Simulation summary

| Formula | Symmetry | System | Functional | Remark | Result |
|---|---|---|---|---|---|
| the reactant complex of the gas-phase oxidative addition Rh(Me-amd)(CO)2 + HCl → RhH(Me-amd)Cl(CO)2 | - | singlet; Me-amd: N,N'-dimethylacetamidinate | ωB97X-D3(BJ) | - | interatomic distance R(Cl-H) for the bond cleaved during the reaction 1.32 Å; MBO of the Cl–H bond that breaks in the reaction 0.86; rhodium–chlorine distance for the bond that the reaction forms 3.44 Å; MBO(Rh–Cl) for the bond formed during the reaction 0.10; rhodium–hydrogen distance for the bond that the reaction forms 2.15 Å; MBO(Rh–H) for the bond formed during the reaction 0.09 |
| amorphous Al2O3 with 7.2 OH per nm² | - | surface O atom (bonded to Mo of the adsorbate; 2.0 Å above the adsorbate-free surface's top heavy atom) beside reacted MoF6 (split into F5MoO (with O from the slab, with no bond to the surface) and F (on Al)), coverage 0.90 per nm² | HSE06 ΔSCF on r2SCAN+rVV10 geometries | its lab check passed, but had no case like this; one small patch, and a learned potential made the glass; the surface is metastable, as it has a lower form; includes a rearrangement of the slab; other products may be lower; less sure, as electrons probably drifted into a level that the hole pulls down | E$_{B}$(O 1s) (adsorbate-free surface E$_{vac}$ = 0, calibrated to one experimental line) 537.63 eV; O 1s core-level shift with respect to the substrate line 1.64 eV |
| monoclinic HfO$_{2}$($\bar{1}$11) hydroxylated to 2.3 bridged and 2.3 terminal OH groups/nm² | - | surface Hf atom (bonded to 6 O, and to O of the adsorbate; 1.6 Å below the adsorbate-free surface's top heavy atom) beside intact adsorbed benzaldehyde, coverage 0.76 per nm² | r2SCAN+rVV10 | - | shortest Hf-O bond distance 2.05 Å; Hf-O bond length (max) 2.24 Å; Hf–O bond length to the adsorbate 2.28 Å |
| aqueous [Al(C$_{6}$H$_{4}$O$_{2}$)(H$_{2}$O)$_{4}$]⁺ ion | - | octahedral, singlet, ligand bound by 2 phenolic O; ligand, in any protonation state: catecholate | ωB97M-V/SMD//B3LYP-D4 with no outer waters | - | IAO charge on Al 1.50 e; intrinsic atomic orbital charge on the catecholate ligand -1.34 e; average H2O ligand charge (IAO) 0.21 e; most positive IAO partial charge among the hydrogen atoms 0.454 e |
| elementary step CN* -> C* + N* on the Rh(211) surface | - | - | non-spin-polarized r2SCAN+rVV10//rev-vdW-DF2 | the same calculation in rev-vdW-DF2 missed its lab check; these minima needn't be the lowest | E$_{a}$,fwd (from the adjacent pre-TS minimum) 1.672 eV; barrier of the reverse reaction from the nearest minimum on the product side of the transition state 0.426 eV |
| free-electron attachment to gas-phase Li(OH) producing the atomic lithium anion and neutral OH | - | - | ωB97M-V//ωB97X-D3(BJ) | not checked against measurements | thermodynamic threshold energy at 0 K 3.92 eV |
| non-crystalline In-Ga oxide of metal composition In:Ga = 1:1 | - | Ga atom (bonded to 4 O; 4.00 Å from the defect) at an O vacancy (charge 0; the missing O was bonded to 2 In and 1 Ga; nearest metals Ga at 1.7 Å, In at 1.9 Å, In at 2.0 Å, Ga at 3.7 Å and In at 3.7 Å) | r2SCAN | not checked against measurements; a learned potential made the glass; the structure isn't a minimum in HSE06; with the core hole its sign may differ | Ga 1s XPS binding energy shift (initial-state approximation) referenced to the mean of all Ga sites in the defect-free film 0.04 eV; initial-state contribution to the Ga 1s binding energy shift, referenced to the same atom with no defect present -0.03 eV |
| elementary step IrH* → Ir* + H* on the Si-terminated (011) facet of IrSi (indexed in the cell with b < a < c) | - | - | harmonic transition-state theory on RPBE//rev-vdW-DF2 | - | base-10 logarithm of the forward reaction rate constant in s⁻¹ at 200 °C 5.4; base-10 logarithm of the forward reaction rate constant in s⁻¹ at 300 °C 6.7; base-10 logarithm of the forward reaction rate constant in s⁻¹ at 400 °C 7.6; log₁₀(k_−1/s⁻¹), reverse step, per site with θ = 1 for each reacting adsorbate, T = 300 °C 9.0 |
| gas-phase reaction Bi(nPr)3 → Bi(nPr)2 + nPr | - | - | a collision-limit estimate on ωB97M-V//PBE0-D3(BJ) | not checked against measurements | log10 of an upper bound on the high-pressure rate constant in s⁻¹ at 200 °C -1.5; log10 of an upper bound on the high-pressure rate constant in s⁻¹ at 300 °C 2.4; log10 of an upper bound on the high-pressure rate constant in s⁻¹ at 400 °C 5.1 |
| gallium antimonide | F$\bar{4}$3m | (111) CTB, a rotation twin, under 2% tensile biaxial strain in the plane | PBEsol on r2SCAN geometries | - | electron potential-energy step across the fault, towards the cation face -0.001 eV |
| system of two uncharged Tl atoms in free space | - | lowest electronic state found, spin-unrestricted | scalar-relativistic r2SCAN | - | ⟨S^2⟩ at 1 Å separation 0.00; ⟨S^2⟩ at 1.1 Å separation 0.00; ⟨S^2⟩ at 1.2 Å separation 0.00; ⟨S^2⟩ at 1.3 Å separation 2.01; ⟨S^2⟩ at 1.4 Å separation 2.01; ⟨S^2⟩ at 1.5 Å separation 2.01 |
| W impurity at the (10$\bar{1}$2) symmetric tilt boundary with [1$\bar{2}$10] tilt axis in hexagonal close-packed Ru | - | substituting for Ru 1.3 Å from the boundary plane, one solute atom per 0.69 nm² | r2SCAN | this method missed its lab check | solute binding energy relative to a substitutional site in bulk Ru, negative if bound -0.14 eV |
| amorphous InGaZnO4 | - | Ga atom (bonded to 4 O; 3.84 Å from the defect) at interstitial H (charge +1; as a hydroxyl; nearest metals Ga at 2.4 Å, Zn at 2.5 Å, In at 2.7 Å, Ga at 2.8 Å and In at 3.1 Å) | r2SCAN | not checked against measurements; a learned potential made the glass; without the cell's charged background, about 0.2 eV higher per unit of positive charge; with the core hole its sign may differ | Ga 1s XPS binding energy shift (initial-state approximation) referenced to the mean of all Ga sites in the defect-free film -0.07 eV; initial-state contribution to the Ga 1s binding energy shift, referenced to the same atom with no defect present 0.04 eV |
| pristine RuAl (110) facet | - | surface Ru atom (bonded to H, 6 Al and 4 Ru, and to C and N of the adsorbate; 0.2 Å above the adsorbate-free surface's top heavy atom) beside reacted Ta(NMe2)5 (split into C8H24N4Ta (on Al and Ru), C2H5N (on Al and Ru) and H (on Ru)), coverage 1.00 per nm² | r2SCAN+rVV10 | other products may be lower | Ru–N bond length to the adsorbate 2.15 Å |
| single Na atom on freestanding 1H-MoS$_{2}$ monolayer with two adjacent S column vacancies (four S atoms missing) | - | - | r2SCAN+rVV10 | this method missed its lab check; a lower state that displaces an atom of the sheet isn't counted | binding strength at the deepest site, measured from the isolated atom (positive if bound) 2.79 eV; relative energy of the deepest site (zero: Na atom in its bulk) -1.66 eV; most favorable site energy, adatom on the perfect sheet as reference -1.30 eV |
| amorphous solid W$_{5}$Si$_{3}$ | - | melt-quenched, atoms at rest | r2SCAN + Kubo-Greenwood on PBEsol geometries | this method missed its lab check on glasses; a learned potential made the glass | residual resistivity ρ$_{0}$ 172 micro-ohm cm |